{"formula": "amorphous HfO₂ film surface with an areal OH density of 6.7/nm²", "case": "reaction [C6H6N]* + Hf(OiPr)4 → OiPr* + [C6H6N]Hf(OiPr)3 (Hf(OiPr)4 = tetraisopropoxohafnium) at a full inhibitor layer of aniline (bound by aniline + OH* → C6H6N* + H2O; 4.2 per nm²), 1.19 nm² slab cell, gas phase at 10 Pa", "xc": "transition-state theory on rev-vdW-DF2//r2SCAN+rVV10", "remark": "not checked against measurements; crowded by its periodic images; from a constrained structure, not a true saddle; one patch of a glass that a learned potential made; the separated products may be too high; with estimated vibrations", "log10 of the net rate per site in s⁻¹, ignoring competing reactions (150 °C)": -17.1, "log10 of the net rate per site in s⁻¹, ignoring competing reactions (250 °C)": -14.9, "log10 of the net rate per site in s⁻¹, ignoring competing reactions (350 °C)": -13.3}